Task: estimate the HSE06 on r2SCAN geometries result for an O atom (bonded to 3 Ga; 2.75 Å from the defect) at an O vacancy holding two H (charge 0; as two H on metals; the missing O was bonded to 3 Ga; nearest metals Ga at 1.6 Å, Ga at 2.2 Å, Ga at 3.1 Å, Zn at 3.2 Å and Ga at 3.3 Å) in amorphous GaZnO_x (Ga/Zn = 2/1) (remark: such values missed their lab check; a learned potential made the glass).
Answer: oxygen-17 quadrupolar coupling C_Q 5.70 MHz

Task: estimate the r2SCAN ΔSCF result for the metal atom (of those within 4 Å) whose 1s level changes most at an O vacancy (charge +2) in amorphous InGaZnO₄ with a low mass density of 4.75 g cm⁻³ (remark: not checked against measurements; a learned potential made the glass; some sites include a lasting rearrangement of the glass).
Answer: 1σ width of the Ga 2p core-level shift (CLS) distribution for the 8 sites where that species is Ga 0.52 eV and 1σ width of the Zn 2p core-level shift (CLS) distribution for the 10 sites where that species is Zn 0.52 eV

Task: estimate the GGA-PBEsol result for Ta5 cluster on Ti(0001) (unreacted with the surface) (remark: the same calculation in r2SCAN+rVV10 missed its lab check; the program warned about an electronic state; the slab's magnetism may be an artefact).
Answer: energy of the heaped or upright form less the flat-lying form 1.30 eV

Task: estimate the HISS + one-dimensional multiphonon theory with HSE06 coupling result for the point defect Rh_Si in 4H-SiC (h configuration on the Si sublattice, M(q = -1) = 2 μ_B, M(q = -2) = 3 μ_B) (remark: such values missed their lab check badly, and real capture can be far faster).
Answer: direct multiphonon-emission cross section for conduction-band electron capture at 300 K, q = -1 5.3e-18 cm²

Q: What does RPBE//rev-vdW-DF2 give for the reaction CHNH* → HCN* + H* on Co(0001) (remark: not checked against measurements)?
A: The energy change of the surface reaction, each species adsorbed on its own is -0.32 eV.

Task: estimate the PBEsol on HSE06 geometries result for the point defect Ptᵢ in c-Si (charge +1, spin 1/2, about C2h symmetry, nucleus: Pt with 6 Si at 2.38 to 2.43 Å, part of the defect, 2.38 Å from the atom with the most spin) (remark: probably depends on the cell's size).
Answer: integrated spin magnetization in the atom's Voronoi volume 0.034 electrons

Task: estimate the GGA-PBEsol result for the band of the O-H stretch of OH bonded to Si (2 modes per cell) at the reacting site before the step O-H* + RuCp2 → O-Ru(C5H5)* + CpH on α-cristobalite SiO2(101) with 4.9 single silanols per nm² (1.6 nm² cell) (remark: such values missed their lab check in r2SCAN+rVV10).
Answer: intensity-weighted harmonic frequency ΣI_iω_i/ΣI_i 3588 cm-1

Task: estimate the r²SCAN result for yttrium-doped zinc blende AlN, 4.17 at.% on the cation sublattice (fully relaxed, single Al₄₆Y₂N₄₈ SQS) (remark: not checked against measurements).
Answer: E − Ewz 56.2 meV per formula unit

Task: estimate the r²SCAN result for an O atom (bonded to 3 In; 2.70 Å from the defect) at interstitial H (charge +1; as a hydroxyl; nearest metals In at 2.6 Å, In at 2.6 Å, In at 2.9 Å, In at 3.0 Å and In at 3.2 Å) in amorphous-phase In₂O₃ (remark: such values missed their lab check; a learned potential made the glass).
Answer: oxygen-17 quadrupolar coupling C_Q 4.39 MHz and electric field gradient asymmetry parameter 0.40

Task: estimate the r²SCAN result for an In atom (bonded to 5 O at 2.08 to 2.26 Å) in amorphous oxide with a metal composition of In:Ga:Zn = 1:3:2 (defect-free, melt-quenched sample 1) (remark: such values missed their lab check, which had only other elements; a learned potential made the glass).
Answer: indium-115 quadrupolar coupling C_Q -280 MHz and electric field gradient asymmetry parameter 0.61

Q: What does RPA on r2SCAN's orbitals give for interstitially incorporated Li in amorphous CaMgSi₂O₆ (charge q = +1, average of all cells) (remark: not checked against measurements; a learned potential made the glass; from 1 of 2 cells)?
A: The ΔEm relative to r2SCAN for migration 10 Å from the lowest site is 0.00 eV.

Q: What does CCSD(T)//PBE0-D3(BJ) give for the gas-phase reaction Ta(OMe)5 + SiH4 → TaH(OMe)4 + SiH3(OMe) (remark: not checked against measurements; the saddle lies below the separated products)?
A: The one-step enthalpic barrier at 298 K, measured from the isolated reactants is 27.3 kJ/mol.